Simulation summary

## Rh$_{5}$B$_{4}$ (P6$_{3}$/mmc), r²SCAN geometry
hybrid DFT (HSE06) results
ρλ along the a axis at constant λ: 16.4 ×10⁻¹⁶ Ω m²
ρ₀λ product along c (constant mean free path approximation): 14.8 ×10⁻¹⁶ Ω m²
ρλ product (constant mean free path, from the direction-averaged conductivity): 15.8 ×10⁻¹⁶ Ω m²

## L11 CuPt
RPBE results
remark: not checked against measurements
ρλ along the a axis at constant λ: 6.96 ×10⁻¹⁶ Ω m²
ρ₀λ product along c (constant mean free path approximation): 15.4 ×10⁻¹⁶ Ω m²
direction-averaged ρ₀λ product (constant mean free path approximation): 8.51 ×10⁻¹⁶ Ω m²

## LaNiZn (P-62m), r2SCAN structure
hybrid DFT (HSE06) results
ρλ along the a axis at constant λ: 20.9 ×10⁻¹⁶ Ω m²
ρ₀λ product along c (constant mean free path approximation): 10.5 ×10⁻¹⁶ Ω m²
ρλ product (constant mean free path, from the direction-averaged conductivity): 15.7 ×10⁻¹⁶ Ω m²

## Pb2BiAuTe2S3 (Pmmn), r2SCAN structure, axes a < c < b
r2SCAN + spin-orbit coupling results
remark: without dispersion, so weakly bound layers or chains may lie too far apart
ρλ along the a axis at constant λ: 54.0 ×10⁻¹⁶ Ω m²
ρ₀λ product along b (constant mean free path approximation): 68.1 ×10⁻¹⁶ Ω m²
ρ₀λ product along c (constant mean free path approximation): 3430 ×10⁻¹⁶ Ω m²
ρλ product (constant mean free path, from the direction-averaged conductivity): 89.6 ×10⁻¹⁶ Ω m²

## Pt3In7 (Im-3m), r2SCAN structure
DFT (PBEsol) results
resistivity–mean free path product, constant-λ approximation: 20.5 ×10⁻¹⁶ Ω m²

## LiRuGa2 (Fm-3m)
RPBE results
remark: not checked against measurements
resistivity–mean free path product, constant-λ approximation: 8.93 ×10⁻¹⁶ Ω m²

## TlSr (Pm$\bar{3}$m), r²SCAN geometry
DFT (PBEsol) results
resistivity–mean free path product, constant-λ approximation: 13.7 ×10⁻¹⁶ Ω m²

## NiAs-type NiBi (P63/mmc)
DFT (r2SCAN) results
remark: not checked against measurements
ρλ along the a axis at constant λ: 8.43 ×10⁻¹⁶ Ω m²
ρ₀λ product along c (constant mean free path approximation): 10.6 ×10⁻¹⁶ Ω m²
direction-averaged ρ₀λ product (constant mean free path approximation): 9.04 ×10⁻¹⁶ Ω m²

## EuGe2-type CaSi$_{2}$ (P$\bar{3}$m1), r²SCAN geometry
hybrid DFT (HSE06) results
ρλ along the a axis at constant λ: 35.9 ×10⁻¹⁶ Ω m²
ρ₀λ product along c (constant mean free path approximation): 64.9 ×10⁻¹⁶ Ω m²
ρλ product (constant mean free path, from the direction-averaged conductivity): 42.2 ×10⁻¹⁶ Ω m²

## Bi$_{2}$CuZr$_{6}$ (P$\bar{6}$2m), r²SCAN geometry
DFT (PBEsol) results
ρλ along the a axis at constant λ: 42.6 ×10⁻¹⁶ Ω m²
ρ₀λ product along c (constant mean free path approximation): 8.98 ×10⁻¹⁶ Ω m²
ρλ product (constant mean free path, from the direction-averaged conductivity): 19.0 ×10⁻¹⁶ Ω m²

## Pb$_{3}$RuLa$_{5}$ (P6$_{3}$/mcm), r²SCAN geometry
r2SCAN + spin-orbit coupling results
ρλ along the a axis at constant λ: 86.8 ×10⁻¹⁶ Ω m²
ρ₀λ product along c (constant mean free path approximation): 25.1 ×10⁻¹⁶ Ω m²
ρλ product (constant mean free path, from the direction-averaged conductivity): 47.7 ×10⁻¹⁶ Ω m²

## CoNb$_{4}$P (P4/mcc), r²SCAN geometry
DFT (r2SCAN) results
ρλ along the a axis at constant λ: 21.5 ×10⁻¹⁶ Ω m²
ρ₀λ product along c (constant mean free path approximation): 17.5 ×10⁻¹⁶ Ω m²
ρλ product (constant mean free path, from the direction-averaged conductivity): 20.0 ×10⁻¹⁶ Ω m²

## C15 CaAl$_{2}$
TASK results
remark: not checked against measurements
resistivity–mean free path product, constant-λ approximation: 12.3 ×10⁻¹⁶ Ω m²

## BaGe$_{3}$ (P6$_{3}$/mmc), r²SCAN geometry
DFT (r2SCAN) results
ρλ along the a axis at constant λ: 43.2 ×10⁻¹⁶ Ω m²
ρ₀λ product along c (constant mean free path approximation): 8.12 ×10⁻¹⁶ Ω m²
ρλ product (constant mean free path, from the direction-averaged conductivity): 17.7 ×10⁻¹⁶ Ω m²

## AuZr$_{2}$ (I4/mmm), r²SCAN geometry
r2SCAN + spin-orbit coupling results
remark: the lattice has imaginary phonons at 295 K in one or more functionals
ρλ along the a axis at constant λ: 19.8 ×10⁻¹⁶ Ω m²
ρ₀λ product along c (constant mean free path approximation): 21.4 ×10⁻¹⁶ Ω m²
ρλ product (constant mean free path, from the direction-averaged conductivity): 20.3 ×10⁻¹⁶ Ω m²

## NiAs2 (Pbca), r2SCAN structure, axes a < b < c
LAK results
ρλ along the a axis at constant λ: 82.0 ×10⁻¹⁶ Ω m²
ρ₀λ product along b (constant mean free path approximation): 72.6 ×10⁻¹⁶ Ω m²
ρ₀λ product along c (constant mean free path approximation): 59.2 ×10⁻¹⁶ Ω m²
ρλ product (constant mean free path, from the direction-averaged conductivity): 70.0 ×10⁻¹⁶ Ω m²

## Ba3Cd2Sb4 (C2/m), r2SCAN structure, axes b < c < a
r2SCAN + spin-orbit coupling results
remark: without dispersion, so weakly bound layers or chains may lie too far apart; its Fermi surface is small, so slight doping could change this greatly
ρλ product (constant mean free path, from the direction-averaged conductivity): 218 ×10⁻¹⁶ Ω m²

## RhNb (P2/m)
TASK results
remark: not checked against measurements; the lattice has imaginary phonons at 295 K in one or more functionals
(ρλ)_xx along a, constant mean free path: 6.60 ×10⁻¹⁶ Ω m²
ρλ product (constant mean free path), yy, along b: 6.53 ×10⁻¹⁶ Ω m²
ρ·λ along zz, constant mean free path: 12.1 ×10⁻¹⁶ Ω m²
ρ·λ figure of merit, xz component (constant mean free path): -0.149 ×10⁻¹⁶ Ω m²
direction-averaged ρ₀λ product (constant mean free path approximation): 7.75 ×10⁻¹⁶ Ω m²

## Au$_{2}$Ni$_{4}$Si$_{7}$ (C2/m), r2SCAN-optimized geometry with lattice parameters b < c < a
LAK results
ρλ product (constant mean free path, from the direction-averaged conductivity): 25.1 ×10⁻¹⁶ Ω m²

## InCd$_{3}$ (Pm$\bar{3}$m), r²SCAN geometry
r2SCAN + spin-orbit coupling results
remark: the lattice has imaginary phonons at 295 K in one or more functionals
resistivity–mean free path product, constant-λ approximation: 8.66 ×10⁻¹⁶ Ω m²

## Ti$_{5}$Si$_{3}$ (P6$_{3}$/mcm), r²SCAN geometry
DFT (PBEsol) results
ρλ along the a axis at constant λ: 26.3 ×10⁻¹⁶ Ω m²
ρ₀λ product along c (constant mean free path approximation): 16.4 ×10⁻¹⁶ Ω m²
ρλ product (constant mean free path, from the direction-averaged conductivity): 21.9 ×10⁻¹⁶ Ω m²

## MoSi2-type Hf2Cu (I4/mmm), r2SCAN structure
DFT (PBEsol) results
ρλ along the a axis at constant λ: 15.3 ×10⁻¹⁶ Ω m²
ρ₀λ product along c (constant mean free path approximation): 24.1 ×10⁻¹⁶ Ω m²
ρλ product (constant mean free path, from the direction-averaged conductivity): 17.4 ×10⁻¹⁶ Ω m²

## CoSn-type PbRh
DFT (r2SCAN) results
remark: not checked against measurements; the phonons aren't converged; the lattice has imaginary phonons at 295 K in one or more functionals
ρλ along the a axis at constant λ: 49.4 ×10⁻¹⁶ Ω m²
ρ₀λ product along c (constant mean free path approximation): 6.57 ×10⁻¹⁶ Ω m²
direction-averaged ρ₀λ product (constant mean free path approximation): 15.6 ×10⁻¹⁶ Ω m²

## Bi$_{2}$Ni$_{3}$S$_{2}$ (C2/m), DFT structure at the r2SCAN level, a axis longest and c shortest
LAK results
ρλ product (constant mean free path, from the direction-averaged conductivity): 21.7 ×10⁻¹⁶ Ω m²